Calculated properties

- amorphous gallium-zinc oxide (5:1 Ga:Zn), 11 O atoms (those within 4 Å of the defect) at an O vacancy (charge +2; the missing O was bonded to 3 Ga; nearest metals Ga at 2.1 Å, Ga at 2.6 Å, Ga at 2.7 Å, Ga at 2.9 Å and Ga at 3.8 Å): r2SCAN (remark: not checked against measurements; a learned potential made the glass; includes a lasting rearrangement of the glass; without the cell's charged background, about 0.2 eV higher per unit of positive charge) average initial-state O 1s core-level binding energy shift relative to the same atoms in the defect-free structure 0.26 eV
- amorphous indium-gallium oxide (1:1 In:Ga), O atom (bonded to 2 In and 1 Ga at 1.86 to 2.19 Å), pristine structure from quench run 5: r2SCAN with semicore states (remark: such values missed their lab check; a learned potential made the glass; the sign means little, as η is near 1) ¹⁷O quadrupole coupling constant (C_Q) -4.07 MHz